Computed values

With r2SCAN+U+rVV10, we obtain for Fr2MnCl6 (francium manganese chloride) (space group Fm-3m, no. 225) a net spin moment of 0.00 μB per atom.

With r2SCAN meta-GGA, we obtain for Bi4Ru2O11 (space group P-1) a C45 of -2.1 GPa, a C46 of -12.5 GPa and a C56 of 0.4 GPa.

With r2SCAN meta-GGA, we obtain for Pd4Pt4Ga intermetallic (space group I4/mmm, no. 139) an abs. cross section per particle volume (small sphere in water, 400–700 nm) of 15 μm²/μm³ and an abs. cross section per particle volume (small sphere in water, 700–1350 nm) of 2.7 μm²/μm³.

Calculations on Na4HgPu3S8 (sodium mercury plutonium sulfide) (space group R-3m, no. 166) with r2SCAN meta-GGA yield a density of states at the Fermi energy including spin-orbit interaction of 0.67 per eV per atom.

Calculations on pyrite-type rhodium diselenide with r2SCAN meta-GGA yield an average Bader charge of Rh of 0.25 e and an average Bader charge of Se of -0.12 e.

Calculations on PbZrV2O8 (lead zirconium vanadium oxide) (space group P-3m1, no. 164) with r2SCAN meta-GGA yield a Vzz(V) of -0.59 ×10²¹ V/m², a (Vxx − Vyy)/Vzz at the V site of 0.00, a magnitude of e²qQ/h at the V site of 0.743 MHz and a max. NQR freq. (V) of 0.159 MHz.

Calculations on Zr3Fe5Co3Al intermetallic (space group R3m, no. 160) with r2SCAN meta-GGA yield a volume per atom of 14.0 Å^3/atom.

With r2SCAN meta-GGA, we obtain for BaSn intermetallic (space group Cmcm, no. 63) a perceptual lightness L* of 71, an a* coordinate in CIELAB color space of 2, a CIELAB b* of -6 and a CIE 1976 a,b chroma of 6.

With r2SCAN meta-GGA, we obtain for YbC6 (ytterbium carbide) (space group P63/mmc, no. 194) a volume per atom of 10.2 Å^3/atom.

With r2SCAN+rVV10, we obtain for Y3BSe6 (space group Cmc21) an energy separation ΔE to the next valence band of 0.00 eV.

With r2SCAN meta-GGA, we obtain for La2CuAu3Zn4 intermetallic (space group P-4m2, no. 115) an Im ε_inter at ħω = 0.5 eV of 106, an Im ε_inter at ħω = 0.75 eV of 62, an Im ε_inter at ħω = 1 eV of 38, an Im ε_inter at ħω = 1.25 eV of 25, an Im ε_inter at ħω = 1.5 eV of 19 and an Im ε_inter at ħω = 2 eV of 11.

With HSE06 hybrid DFT, we obtain for MnWMoO6 (manganese tungsten molybdenum oxide) (space group Pc, no. 7) a largest unsigned sphere-projected magnetic moment among manganese sites of 4.15 Bohr magnetons and a largest unsigned sphere-projected magnetic moment among molybdenum sites of 1.00 Bohr magnetons.